Within PBEsol on HSE06 geometries, the vacancy–Si complex (V_{Ga}–Si_{Ga}) in zincblende GaP (F-43m, cubic) (charge +1, spin 3/2, about Cs symmetry, nucleus: P with 1 Si at 2.26 Å and 2 Ga at 2.40 Å, 3.87 Å from the atom with the most spin) (remark: the ground state is unsure; not a gapped ground state in this method; the isotropic part lacks core polarization; in a test radical the isotropic part was over 25% off the all-electron value) is found to have an isotropic ³¹P hyperfine coupling constant of 135 MHz and an axial hyperfine parameter b of phosphorus-31 (with A∥ = a + 2b) of 23.3 MHz.